Computed values

rhombohedral Bi1 Cu1 Te2 [R3m, rhombohedral] (temperature: 300, bands: hse06, doping: 20) was studied in Boltzmann transport at a constant relaxation time (r2SCAN's bands fitted to HSE06's, with spin-orbit coupling), where its peak power factor with holes at 300 K for 10 fs equals 9.1 μW/(cm K²), its peak power factor with holes at 300 K for 10 fs along the best axis equals 11.6 μW/(cm K²) and its ratio of the best axis's peak power factor with holes at 300 K to the worst axis's at that doping equals 1.3.